Within MS0, a (101̄0) slab of ordered Ba₀.₅Sr₀.₅ (#164) (3.7 Å film) (remark: doubtful) is found to have a density of electronic states g(E) within roughly 0.2 eV on either side of the Fermi level of 2.100 states/eV per atom.

A neutral missing chromium atom (VCr) in CrCo₅As (#123) (28-atom cell, from the pure elements) was studied in MS0 (remark: doubtful: it includes the strain energy of another functional's geometry), where its E_form equals 2.91 eV.

Within r²SCAN+D3(BJ), ordered BaPt₂As₀.₅P₀.₅ (#22) is found to have a volume per atom of 26.6 Å3/atom.

KAgZrF₆ (#149) was studied in SevenNet-l3i5 (machine-learned potential), where its E_form equals -2.99 eV/atom.

Within DFT-r2SCAN, a (101) slab of AgF₂ (#140) (11.1 Å film) is found to have an average nearest-neighbour interatomic distance of 2.030 Å, a slab thickness d between the centres of the outermost atoms of 10.64 Å and a smallest interatomic separation of 1.972 Å.

Within DFT-PBEsol, Ru5Ni6Co (Immm) is found to have an E_form of 0.16 eV/atom.

CsNiC₂N₂Br (#139) was studied in DFT-PBEsol, where its total magnetic moment per atom equals 0.14 μ_B/atom.

Within DFT-HSE06, germanium replacing gallium (GeGa) in NbPt₉Ga₂ (#123) (1 in 4) is found to have a ΔE_sub of 0.89 eV.

Within DFT-r2SCAN, the (010) surface of SrCaPdGa (Amm2) (10.9 Å film) is found to have a computed band gap of 0.00 eV.

A neutral missing carbon atom (VC) (site 1 of 4) in NbTi₅C₆ (#10) (24-atom cell) was studied in DFT-r2SCAN, where its density of electronic states g(E) within roughly 0.4 eV on either side of the Fermi level equals 0.263 states/eV per atom.

Ti8InPbSn2 (Imm2) was studied in DFT-r2SCAN, where its E_form equals -0.27 eV/atom.

Within DFT-r2SCAN, a neutral missing copper atom (VCu) (next to 9 Cu and 3 Rh) in RhCu₅ (#155) (24-atom cell, Cu-rich) is found to have an E_form of 1.36 eV.

A (110) slab of WCr (#221) (4.2 Å film) was studied in DFT-r2SCAN, where its E_surf equals 3.39 J/m².

A (110) slab of BeO (#216) (10.8 Å film) was studied in DFT-r2SCAN, where its E_surf equals 1.66 J/m².

Within HSE06+D3, TaMoReSe6 (Cm) is found to have an a-axis lattice constant of 13.34 Å, a unit-cell parameter b of 3.289 Å, a c of 10.03 Å, a mass density of 8.403 g cm⁻³, an average nearest-neighbour interatomic distance of 2.506 Å and an angle between the a and c axes of the conventional cell of 122.7 °.

ordered GaSe₀.₂₅S₀.₇₅ (#8) was studied in HSE06+D3(BJ), where its volume per atom equals 21.5 Å3/atom.

Within HISS, a slab model of the (101̄0) surface of Y₃NiIn₅ (about 13 Å thick (on the ordered crystal's own axes), with Ga for the outermost In) is found to have a density of electronic states g(E) within roughly 0.2 eV on either side of the Fermi level of 0.364 states/eV per atom.

Sc substituting for Y in LaY2Ir7Cu2 (C2/m) (1 in 6) was studied in r²SCAN+SOC (remark: doubtful: it includes the strain energy of another functional's geometry), where its ΔE_sub equals 0.20 eV.

A sheet of Cu2MoCl6 (R-3) (1 layer) was studied in r²SCAN+D3(BJ), where its average nearest-neighbour interatomic distance equals 2.232 Å, its thickness excluding van der Waals radii equals 2.862 Å and its a-axis lattice constant equals 6.228 Å.

A (110) slab of Mg₃Au₂In (#26) (7.9 Å film) was studied in PET-MAD-S 1.6 (machine-learned potential), where its E_surf equals 1.03 J/m².

Arsenic replacing selenium (AsSe) in 2H-NbSe₂ (1 in 16) was studied in rMGGAC (remark: doubtful: the cells may differ in a second way, such as a distortion that only some of them made, so their differences needn't come from the stated change), where its density of electronic states g(E) within roughly 0.4 eV on either side of the Fermi level equals 0.648 states/eV per atom.

A (001) slab of ScNbGe (#129) (14.8 Å film) was studied in DFT-HSE06, where its work function equals 2.56 eV.

Within vdW-DF2, a neutral missing barium atom (VBa) in BaAl₂Sn₂ (#139) (25-atom cell) is found to have a density of electronic states g(E) within roughly 0.4 eV on either side of the Fermi level of 0.412 states/eV per atom.

Within SOGGA, Nb3Ga2C (P4132) (remark: doubtful: it includes the strain energy of another functional's geometry) is found to have an E_form of -0.53 eV/atom.

HfAgZn (#129) was studied in MS0, where its density of electronic states g(E) within roughly 0.2 eV on either side of the Fermi level equals 0.479 states/eV per atom.

Ge₂Bi₂S₅ (#164) was studied in r²SCAN+rVV10, where its volume per atom equals 23.2 Å3/atom.

WC-type TaN was studied in DFT-PBEsol, where its density of electronic states g(E) within roughly 0.4 eV on either side of the Fermi level equals 0.064 states/eV per atom, its polycrystalline shear modulus in the Voigt-Reuss-Hill approximation equals 257.3 GPa, its VRH Young's modulus equals 624.6 GPa, its C11 equals 675.3 GPa, its C12 equals 216.8 GPa and its C13 equals 159.8 GPa. Measurements on TaN (ε, P-62m) find a Young's modulus of 575.65 GPa (293 K).

Within HSEsol, a (100) slab of MnCo₃ (#139) (3.5 Å film) is found to have a density of electronic states g(E) within roughly 0.2 eV on either side of the Fermi level of 0.177 states/eV per atom, a spin polarisation in the vicinity of the Fermi level of 97.88 % and a largest on-site spin moment of 4.186 Bohr magnetons.

Within optB88-vdW, Y8P3Te4Se (R-3m) is found to have a density of electronic states g(E) within roughly 0.4 eV on either side of the Fermi level of 0.379 states/eV per atom.

Within r²SCAN+D3(BJ), AuN₂Se (#2) is found to have an E_form of -0.03 eV/atom.

Within GAM, TlNi3O6 (C2/m) is found to have a density of electronic states g(E) within roughly 0.2 eV on either side of the Fermi level of 0.744 states/eV per atom.

Within DFT-r2SCAN, phosphorus replacing nitrogen (PN) in ordered Hf₂In₀.₅Ga₀.₅N (#187) (1 in 8) is found to have a density of electronic states g(E) within roughly 0.4 eV on either side of the Fermi level of 0.320 states/eV per atom.